Calculated properties

Calculations on Ta4CdC2As (P-6m2) with RPA@r²SCAN yield an E_f of -0.53 eV per atom.
With r²SCAN-L, we obtain for tetragonal AlAgYLa (P4mm, no. 99) a mean atomic volume of 25.5 A^3/atom.
With r2SCAN meta-GGA, we obtain for monoclinic Y6Si2PTe3 (C2/m, no. 12) (+3% (001) biaxial strain, out-of-plane dimension fixed) a calculated bandgap of 0.00 eV.
With MVS, we obtain for ZrSi2 (Cmcm) (+2.25% uniaxial strain along [100]) a calculated bandgap of 0.00 eV. Measurements on unstrained ZrSi2 (Cmcm) find a band gap of 0 eV (metallic, no gap).